DFT results

La3ScTe6Y2 (C2/m) / r2SCAN+rVV10 / shear modulus 25.3 GPa / Young's modulus 67.1 GPa / Poisson ratio 0.33 / density 6.36 g/cm³ / hydrostatic bulk modulus 64.5 GPa / universal anisotropy index 6.5
CoCuSn4 (P4/mmm) / r2SCAN meta-GGA / shear modulus 35.7 GPa / Young's modulus 93.0 GPa / Poisson ratio 0.30 / density 8.00 g/cm³ / hydrostatic bulk modulus 78.5 GPa / universal anisotropy index 0.19
Cr6Ge6Ho (Amm2) / r2SCAN meta-GGA / shear modulus 81.5 GPa / Young's modulus 186 GPa / Poisson ratio 0.14 / density 7.43 g/cm³ / hydrostatic bulk modulus 81.5 GPa / universal anisotropy index 0.22
rock-salt MnO (Fm-3m) / r2SCAN+U / shear modulus 68.1 GPa / Young's modulus 179 GPa / Poisson ratio 0.31 / density 5.38 g/cm³ / hydrostatic bulk modulus 161 GPa / universal anisotropy index 0.13 [experimental value: shear modulus = 67 GPa (polycrystal, 298 K), Young's modulus = 176 GPa (polycrystal, 298 K), Poisson's ratio = 0.31 (rock salt, 303 K, Hill average of single-crystal constants, resonance), density = 5.37 g/cm³ (296 K), bulk modulus = 162 GPa (manganosite, powder, isothermal, static compression)]